Calculated properties

According to HISS, Al on Ge's site in α-quartz GeO2 (P3121) (net spin 2 μB at charge +1 and 1 μB at charge 0, in a metastable form at charge +1) (remark: such barriers missed their lab check, and real ones can be far lower) has a Marcus-theory energy barrier to hole capture, initial charge 0 of 0.02 eV.

According to HSE06, a complex of hydrogen at an interstitial site and a calcium substitutional on aluminum in wurtzite AlN (charge -1, spin 1/2, about Cs symmetry, nucleus: Al with 4 N at 1.88 to 1.90 Å, 4.02 Å from the atom with the most spin) (remark: this charge is never the stable one) has an e²qQ/h of ²⁷Al of 2.01 MHz, an EFG asymmetry (Vxx − Vyy)/Vzz of 0.37, a net unpaired spin inside the atomic Voronoi polyhedron of 0.009 electrons, a site-projected net spin of s character (PAW sphere) of 0.003 electrons, an atomic p spin population ρp (PAW sphere) of 0.005 electrons and an atomic d spin population ρd (PAW sphere) of 0.001 electrons.

According to PBEsol ΔSCF on r²SCAN+rVV10 geometries, a surface O atom (bonded to Al, and to N of the adsorbate; 0.5 Å below the adsorbate-free surface's top heavy atom) beside reacted atomic N (turned into NH (with H from the slab, on O)) on amorphous Al₂O₃ surface with OH at an areal density of 7.2 nm⁻² (surface coverage 0.90 nm⁻²) (remark: its lab check passed, but had no case like this; one small patch, and a learned potential made the glass; the surface is metastable, as it has a lower form; other products may be lower) has an O 1s core-level binding energy (CLBE, from the surface's pre-adsorption vacuum level, aligned to one measured peak) of 537.88 eV and an O 1s binding energy shift relative to the substrate peak of 1.84 eV.

According to transition-state theory with Eckart tunneling on PW6B95-D3(BJ)//ωB97X-D3(BJ), the gas-phase protolysis Ta((CH3)3CN)(N(CH3)2)3 + (CH3)2NNH2 → Ta(CH3N(CH3)NH)((CH3)3CN)(N(CH3)2)2 + HN(CH3)2 (remark: the same calculation in ωB97M-V missed its lab check on rates) has a decadic logarithm of the reaction rate constant in cm³ per molecule per second at 100 °C in the high-pressure limit of -19.7, a decadic logarithm of the reaction rate constant in cm³ per molecule per second at 200 °C in the high-pressure limit of -19.1, a decadic logarithm of the reaction rate constant in cm³ per molecule per second at 300 °C in the high-pressure limit of -18.7 and a decadic logarithm of the reaction rate constant in cm³ per molecule per second at 400 °C in the high-pressure limit of -18.3.

According to r²SCAN+rVV10, a surface Ga atom (bonded to 2 As, and to F and N of the adsorbate; 0.2 Å below the adsorbate-free surface's top heavy atom) beside reacted NF3 (split into FN (on As and Ga) and 2 × F (on Ga)) on bare (110) face of GaAs (surface coverage 0.74 nm⁻²) (remark: other products may be lower) has a r(Ga-As) of 2.43 Å, a Ga(surface)-F(adsorbate) bond distance of 1.77 Å and a Ga(surface)-N(adsorbate) bond distance of 2.02 Å.

At the RPBE on r²SCAN+rVV10 geometries level, a RhAl/HfO₂/RhAl capacitor (polar Pca2_1 (001) film, (110) electrodes, short-circuited) (8 cation planes thick, CsCl-type RhAl strained to fit the film, abrupt single-domain model, polarization counted from cubic fluorite, polarized from bottom to top, with one O moved from the film's outermost layer into the electrode at the bottom interface, one per 79 Å², neutral cell) (remark: the same calculation in r2SCAN+rVV10 missed its lab check; an electrode reconstructed) shows a reaction energy for oxygen transfer from the film into the electrode of 2.39 eV.

At the binary-encounter-Bethe (BEB) theory on G0W0 levels//ωB97X-D3(BJ) level, gaseous AsCl2(NEt2) (name: dichloro(diethylamino)arsine) (remark: this method missed its lab check) shows a maximum of the total ionization cross section σ_ion(E) for electron collisions of 24.7 Å².

According to transition-state theory with Eckart tunneling on r²SCAN-D4//ωB97X-D3(BJ), the gas-phase protolysis Pt(acac)2 + (CH3)3CNH2 → Pt((CH3)3CNH)(acac) + Hacac (Hacac: acetylacetone (enol), acac: acetylacetonate) (remark: the same calculation in ωB97M-V missed its lab check on rates) has a decadic logarithm of the reaction rate constant in cm³ per molecule per second at 100 °C in the high-pressure limit of -27.0, a decadic logarithm of the reaction rate constant in cm³ per molecule per second at 200 °C in the high-pressure limit of -24.0, a decadic logarithm of the reaction rate constant in cm³ per molecule per second at 300 °C in the high-pressure limit of -22.5 and a decadic logarithm of the reaction rate constant in cm³ per molecule per second at 400 °C in the high-pressure limit of -21.4.

At the DD-PBE0 on HSE06 geometries level, Sn on Hf's site next to W on Hf's site in monoclinic HfO2 (P21/c) (charge -1, spin 1/2, about C1 symmetry, nucleus: W with 7 O at 2.03 to 2.18 Å, part of the defect and with the most spin) (remark: transition-metal guests' couplings missed their lab check; this charge is never the stable one; may be spin-contaminated; the orbital term is left out, and may be large; the isotropic part lacks core polarization) shows a dipolar hyperfine constant T(¹⁸³W) (A∥ = A_iso + 2T) of 19.2 MHz.

At the PBE0-D3(BJ)/SMD//B3LYP-D4 level, Si(OSiH₃)F₂–OSiH₃ + H₃O⁺(aq) (Si–O acid hydrolysis, SiO₂ cluster model) (no added explicit waters, c(etchant) = 1 mol dm⁻³, via an associative pathway) (remark: this method missed its lab check; a structure keeps a stray imaginary mode; with so few waters the separated reactants lie too high, so the etchant seems too reactive) shows a Gibbs free energy of association of the separated reactants into the reactant complex at 25 °C of 27.6 kJ mol⁻¹.

At the r²SCAN+rVV10 level, (Na, Ga) co-doped layered hexagonal ZnO with 16.7% Na and 16.7% Ga on the cation sites, layers held flat (stress-free, Zn₃₂Na₈Ga₈O₄₈ SQS supercell, one configuration) shows an effective coordination number of O of 4.2 and an average bond length of O of 2.018 Å.

At the r²SCAN+rVV10 level, a free-standing (211) film of 5 cation layers cut from antipolar orthorhombic (Pbca) ZrO2 (indexed on a 10.1 × 5.3 × 5.1 Å cell, with 4 × (O replaced by 2 F) on each face per 91 Å² cell) (remark: not checked against measurements; the k-mesh can miss a band edge) shows a mean electron affinity χ of the two faces, referenced to the bulk conduction band minimum of 3.94 eV.

At the PBEsol on r²SCAN geometries level, a lithium substitutional on molybdenum in Al1 Mo3 (Pm3̄n) (element-rich limits at μi = μi(pure element) or where a vacancy formation energy reaches zero, other compounds neglected) (remark: not checked against measurements) shows a solution energy of Li under Mo-rich conditions, relative to bulk Li of 1.84 eV and a solution energy of Li under Al-rich conditions, relative to bulk Li of 1.52 eV.

According to PBEsol on r²SCAN+rVV10 geometries, a shorted metal-ferroelectric-metal structure of Pca2_1 Hf₀.₅Zr₀.₅O₂(001) with Ti-terminated TiN(111) as top and bottom electrodes (film 8 cation planes thick, ordered alloy, rock-salt TiN strained in-plane to the film, abrupt one-domain model, polarization measured against cubic fluorite, Al-for-metal substitution in the electrode's first plane at the top interface, polarization toward the top interface) (remark: not checked against measurements; electrons in the film probably pin an interface's barrier; the film became distorted at an interface; the reference film became distorted at an interface) has a top-interface electron Schottky barrier shift with respect to the unmodified interface of -0.08 eV.

According to DD-r²SCAN, Mn on Y's site in cubic Y2O3 (Ia-3) (on the Y site with 6 O neighbours at a mean 2.28 Å, net spin 4 μB at charge 0 and 5 μB at charge -1) has an acceptor ionization energy (−1/0) of 3.19 eV and a charge-state transition level (−1/0) under the CBM of 3.63 eV.

According to r²SCAN, a Zn atom (bonded to 4 O; 3.11 Å from the defect) at interstitial H (charge +1; as a hydroxyl; nearest metals Zn at 2.4 Å, Zn at 2.4 Å, Zn at 2.6 Å, In at 2.6 Å and In at 2.9 Å) in amorphous In-Zn-O with In:Zn = 1:3 (remark: not checked against measurements; a learned potential made the glass; without the cell's charged background, about 0.2 eV higher per unit of positive charge; with the core hole its sign may differ) has an initial-state Zn 1s core-level binding energy shift relative to the Zn average in the defect-free film of -0.08 eV and an initial-state contribution to the Zn 1s binding energy shift, referenced to the same atom with no defect present of 0.02 eV.